r2SCAN meta-GGA predicts that a metal with a share of the trapped electrons at interstitial H (charge -1; with two electrons trapped on metals) in non-crystalline In–Ga–Zn oxide with [In]:[Ga]:[Zn] = 2:1:1 (remark: such values missed their lab check, which had only other elements; a learned potential made the glass; most sites may ionize in a larger cell; some sites aren't minima in HSE06; most sites include a lasting rearrangement of the glass; most sites are probably less stable than at charge +1) has a site-averaged magnitude of C_Q for ¹¹⁵In coordinated to 5 O (11 sites) of 237 MHz. r²SCAN+rVV10 predicts that the reaction Zn-O + H2 → Zn-H + H-O of one molecule with one Zn-O bond in vitreous Zn2SiO4 (at one 2.01 Å bond picked for a low product, with the attacked Zn bonded to 5 O, and the leaving O to 1 Si and 2 Zn at angles of 95° and 140° to the bond, at the transition state) (remark: a learned potential made the glass; other bonds change too; reducing the cations instead may be far more favourable) has a ν_imag (rest of the glass frozen) of 518 cm-1, a distance of the departing oxygen atom from the attacked zinc atom of 2.60 Å, a distance between the attacked Zn and the attacking H of the molecule of 1.67 Å, a d(H_attacking–H_transferred) of 0.99 Å and a distance between the leaving O and the transferred H of 1.26 Å. HSE06 hybrid DFT gives the complex formed by barium on the hafnium site and interstitial copper in monoclinic HfO2 (charge +1, spin 1, about C1 symmetry, nucleus: O with 1 Cu at 1.93 Å and 3 Hf at 2.11 to 2.22 Å, 1.93 Å from the atom with the most spin) a ¹⁷O A-tensor eigenvalue of smallest magnitude of -11.5 MHz, a ¹⁷O HFC principal value Aii (second largest in magnitude) of -11.7 MHz, a largest-magnitude principal value of the ¹⁷O hyperfine tensor of -36.4 MHz and a core correction A1c to the ¹⁷O Fermi-contact hyperfine coupling of 6.57 MHz. RPBE//rev-vdW-DF2 predicts that HCOOH adsorbed on Ir(211) already carrying 9.1 CO adsorbates per square nanometre (simulation cell of 1.09 nm² in the surface plane) (remark: the same calculation in rev-vdW-DF2 missed its lab check on clean surfaces) has an adsorption energy E_ads (negative = bound) of 0.51 eV and a change in E_ads with respect to the pristine surface (positive = less strongly bound) of 0.99 eV. r2SCAN meta-GGA gives a Zn atom (bonded to 4 O; 3.75 Å from the defect) at an O vacancy (charge 0; the missing O was bonded to 2 Ga and 1 Zn; nearest metals Ga at 1.3 Å, Ga at 1.5 Å, Zn at 2.6 Å, Zn at 3.1 Å and Zn at 3.1 Å) in amorphous Ga-Zn oxide (Ga:Zn = 1:5) (remark: such values missed their lab check; a learned potential made the glass) a C_Q (e²qQ/h) of ⁶⁷Zn of -34.0 MHz and an EFG asymmetry parameter η of 0.57. LAK on r²SCAN geometries gives an O atom (bonded to 3 In and 1 Zn; 3.67 Å from the defect) at an O vacancy holding one H (charge +1; as H on metal; the missing O was bonded to 3 In; nearest metals In at 1.9 Å, In at 2.0 Å, In at 2.1 Å, Zn at 3.5 Å and In at 3.5 Å) in amorphous In-Zn mixed oxide with a molar In-to-Zn ratio of 5:1 (remark: such values missed their lab check; a learned potential made the glass) a NQCC C_Q for ¹⁷O of 1.98 MHz. HSE06 hybrid DFT gives interstitial O near the interface of SiO2 on the polar faces of 4H-SiC (model 3) (4.6 Å into the 4H-SiC from interface 1, the Si face, (0001), of 4H-SiC against SiO2, bonded to 1 C + 1 Si at charge 0, bonded to 3 Si at charge -2) (remark: one site in one model) a total spin moment in charge state -2 of 0.00 μ_B, a shortest interatomic distance from the O atom to a bonded neighbour, Si, charge state -2 of 1.717 Å and a net atomic charge on the O atom from IAO population analysis, charge state -2 of -0.97 e. HSE06 hybrid DFT gives Au on Si's site next to interstitial Mn in diamond cubic Si in Fd-3m (net spin 4 μB at charge 0 and 5 μB at charge -1) (remark: such energies were too low in their lab check) a classical (Franck-Condon) emission energy for radiative electron capture at charge 0 of 0.24 eV, a vertical optical ionization energy, electron to the conduction band, initial charge state -1 of 0.42 eV, a vertical PL energy, valence band hole captured by the defect at q = -1 of 0.72 eV and a Franck-Condon photoionization energy for hole release from charge 0 of 0.90 eV.